Calculated properties

| Compound | Space group | System | Method | Remark | Result | measured |
|---|---|---|---|---|---|---|
| Pd2NiTa | I4/mmm | (101)-oriented surface, spin-unpolarized | DFT-r2SCAN | - | surface energy 2.48 J/m² | - |
| Al6Rb7Si6 | Fmmm | - | DFT-PBEsol | - | volume 40.2 Å³ per atom | - |
| Co4Mn3Ge6 | Cmm2 | (010)-oriented surface | RPBE | - | surface energy 1.26 J/m² | - |
| Zn21K2Se22 | P1 | - | r2SCAN+rVV10 | - | shear modulus 28 GPa; Young's modulus 71 GPa | - |
| silicon carbide | Aem2 | - | DFT-HSE06 | - | calculated least direct gap 3.23 eV; density 3.12 g/cm³; energy above competing phases 116 meV/atom | SiC (cubic, F-43m): smallest direct gap = 6.0 eV (300 K); SiC (hexagonal, P63mc): density = 3.17 g/cm³ (single crystal, specific gravity) |
| Al3TaN4 | P63/mmc | - | DFT-HSE06 | - | bulk modulus in HSE06 305 GPa; shear modulus in HSE06 249 GPa; Young's modulus in HSE06 588 GPa | - |
| Sc5Si3 | P63/mcm | - | DFT-r2SCAN | - | mean energy of a set of vacancies 2.07 eV | - |
| Ca3Gd9Al13Si7O44N4 | C2 | - | DFT-r2SCAN | the magnetic order is undecided | largest atomic moment 6.89 μB; magnetisation 0.09 T; lead of parallel spins over the best other order -1 meV per magnetic atom | - |
| Cu5CdSi8O24H4 | P-1 | - | r2SCAN+U+rVV10 | the magnetic order is undecided | net magnetic moment 0.02 μB per atom | - |
| CdHg3Te2S2 | C2 | - | r2SCAN+rVV10 | - | bulk modulus 51 GPa | - |
| S4O11 | P1 | - | r2SCAN+rVV10 | - | hole self-trapping energy 0.88 eV; depth of the self-trapped hole's level 1.84 eV | - |
| Zr3Sc4RbN8 | P63/mmc | - | DFT-r2SCAN | - | shear modulus 114 GPa; Young's modulus 281 GPa | - |
| AlZnCu2Pt4 | P4/mmm | - | DFT-r2SCAN | - | bulk modulus 210 GPa | - |
| Sc2YGe6SbTe12 | C2/m | (021)-oriented surface | DFT-r2SCAN | - | surface energy 0.27 J/m² | - |
| MoAgNaO4 | Imma | - | DFT-r2SCAN | - | formation energy -1.78 eV per atom | - |
| AlTa2B6 | P6/mmm | - | DFT-PBEsol | - | shear modulus 154 GPa; Young's modulus 383 GPa | - |
| SnAl2CdAs4 | I-4 | neutral vacant Cd site (Va_Cd) | DFT-r2SCAN | - | change of the net moment by a vacancy 0.00 μB | - |
| Ba3Cr2S6 | R-3c | - | DFT-r2SCAN | - | density 4.48 g/cm³; cohesive energy 4.60 eV/atom | - |
| Sc3AsS3 | P41 | - | DFT-r2SCAN | - | volume 21.2 Å³ per atom | - |
| BeSi34B2C36 | Cm | - | DFT-r2SCAN | - | electronic permittivity by r2SCAN 6.71 | - |
| chromium arsenide | P63/mmc | - | r2SCAN+rVV10 | - | largest atomic moment 2.80 μB; magnetisation 0.00 T; size of the spin polarisation at Fermi level 0.00 %; lead of parallel spins over the best other order -33 meV per magnetic atom | CrAs (MnP type, Pnma): ordered moment = 1.7 μB (for Cr, double-helical magnetic order); CrAs (zincblende, F-43m): saturation magnetisation = 0.704 T |
| SnAcGe | Cmmm | (130)-oriented surface | DFT-r2SCAN | - | work function 3.84 eV | - |
| Be3MgTe4 | Pmn21 | - | DFT-r2SCAN | - | bulk modulus 52 GPa | - |
| PtNi2Si6 | Immm | (101)-oriented surface, spin-unpolarized | DFT (LDA) | - | work function 4.67 eV | - |